First-principles data

[RPBE at r²SCAN's lattice] AlN, H–vacancy defect pair (H_i–V_N), charge -2, Cs symmetry, local vibrational mode: the highest of 3: harmonic wavenumber = 2048 cm-1
[RPBE//rev-vdW-DF2] CH3OH* → CH2OH* + H* on Ru(0001) precovered with 9.8 CO/nm², simulation cell of 1.02 nm² in the surface plane (remark: any barrier to entering the layer is left out): energy of the transition state relative to the gas-phase reactant = 1.46 eV
[r²SCAN+rVV10] a free-standing (112) film of 8 cation layers cut from tetragonal (P42/nmc) HfO2, indexed on a 3.6 × 3.6 × 5.2 Å cell, with 1 × (O added as a peroxide) on each face per 36 Å² cell (remark: not checked against measurements): mean bond length in cation layer 1 (counted from the surface, mean of both faces) = 2.101 Å, mean bond length in cation layer 2 (counted from the surface, mean of both faces) = 2.137 Å, mean bond length in cation layer 3 (counted from the surface, mean of both faces) = 2.169 Å, mean bond length in cation layer 4 (counted from the surface, mean of both faces) = 2.128 Å
[r²SCAN+rVV10] hydroxylated α-Al2O3(1-102), with 4.1 terminal OH and 4.1 bridging OH per nm², etch step *Al + *OH + HF(g) + NH3(g) → *Al-F + H2O(g) + NH3(g) (HF turning OH into H2O, with NH3 as the proton's relay), 1.22 nm² cell (remark: not checked against measurements; a barrierless path may exist; a higher saddle may lie on the way; the saddle covers only a later part of the step; the saddle covers only part of the step): reverse barrier (from the adsorbed products) = 0.42 eV
[transition-state theory on HSE06-D3(BJ)//r²SCAN+rVV10 with a ωB97M-V cluster correction] amorphous SiO2 surface with 4.1 OH groups per square nanometer, reaction O-H* + O-Ga(OH)2* → (O)2Ga(OH)* + H2O (condensation; following O-H* + GaMe3 → O-GaMe2* + CH4 and then O-GaMe2* + H2O → O-GaMe(OH)* + CH4 and then O-GaMe(OH)* + H2O → O-Ga(OH)2* + CH4; the grafted Ga is bonded to one O and one OH of the surface), periodic cell with a 1.45 nm² cross section (remark: not checked against measurements; one patch of a glass that a learned potential made; the products lie above the transition state): log10 of the rate constant of crossing the barrier in s⁻¹ (100 °C) = 6.7, log10 of the rate constant of crossing the barrier in s⁻¹ (200 °C) = 7.9, log10 of the rate constant of crossing the barrier in s⁻¹ (300 °C) = 8.7, log10 of the rate constant of crossing the barrier in s⁻¹ (400 °C) = 9.3
[rev-vdW-DF2 with HSE06 band edges] Al3YN4 in Cm, substitutional Nb on the Al site (NbAl), alloy with ordered site occupancy, 2a crystallographic site with 4 adjacent nitrogen atoms, 1.95 Å away on average, μi set to the energy per atom of each pure element (remark: not checked against measurements): formation energy with Fermi level in mid gap = 0.83 eV, most stable charge with Fermi level in mid gap = 2 e
[r²SCAN+rVV10] short-circuited Ir(111)/wurtzite Ga0.67Sc0.33N(0001)/Ir(111) capacitor, 8-cation-layer monodomain film, zigzag-chain ordering of the minority cation, abrupt interfaces, face-centered cubic iridium strained to match (remark: this method missed its lab check; includes any change in the interface's bonding): change in the electron barrier on polarization switching (pointing away from the electrode minus toward it) = -0.50 eV, effective screening length = -0.019 Å
[dielectric-dependent r²SCAN hybrid on r²SCAN geometries] Ge in Fd-3m, Au on Ge's site at the 30° Shockley partial, Burgers vector 1/6⟨112⟩, line along ⟨110⟩, glide plane (111), core structure: glide set, with its core atoms paired along the line, one defect per 16.1 Å of line (remark: the same calculation in r2SCAN missed its lab check in Si; an electronic state is unsure): binding energy to the dislocation (positive if they attract, charge -1) = 1.38 eV